When Nb3S4 [P-3m1] is calculated with r²SCAN+rVV10, the calculated electronic band gap of a single layer is 0.00 eV.
We ran HSE06 on In$_2$SeS [P3m1] and found that its calculated electronic band gap of a single layer is 1.50 eV.
When La2CdCl8 [C2/m] is calculated with HSE06, the calculated electronic band gap of a single layer is 5.31 eV.
When KOsOCl$_4$ [C2/m] is calculated with HSE06, the calculated electronic band gap of a single layer is 1.63 eV.
When FrPb$_2$F$_5$ [I4/mmm] is calculated with HSE06, the calculated electronic band gap of a single layer is 4.57 eV.
We ran HSE06 on C$_5$H$_6$O$_7$U [P2$_1$] and found that its calculated electronic band gap of a single layer is 4.63 eV.
We ran HSE06 on AcH$_2$At [P$\bar{3}$m1] and found that its calculated electronic band gap of a single layer is 3.35 eV.
When ScPSe2S2 [P-1] is calculated with HSE06, the calculated electronic band gap of a single layer is 2.53 eV.
We ran HSE06 on NiSn2F6 [P-3] and found that its calculated electronic band gap of a single layer is 4.94 eV.
When Cu(IO$_3$)$_2$·2H$_2$O [P2$_1$/c] is calculated with r²SCAN+rVV10, the calculated electronic band gap of a single layer is 1.69 eV, the calculated lowest single-layer direct bandgap is 1.69 eV and the calculated monolayer bandgap with SOC is 1.67 eV.
We ran HSE06 on Mn(CO3)(SO4) [P21/m] and found that its calculated electronic band gap of a single layer is 1.69 eV.
When YHBrCl [R3m] is calculated with HSE06, the calculated electronic band gap of a single layer is 5.32 eV.
We ran HSE06 on Al2SeS2 [C2/m] and found that its calculated electronic band gap of a single layer is 2.96 eV.
When C4H6O6Zn [P21/c] is calculated with HSE06, the calculated electronic band gap of a single layer is 4.25 eV.
When Ce(SO$_4$)$_2$·4H$_2$O [Fddd] is calculated with HSE06, the calculated electronic band gap of a single layer is 2.58 eV.
We ran HSE06 on BiSe$_2$ [C2/m] and found that its calculated electronic band gap of a single layer is 1.56 eV.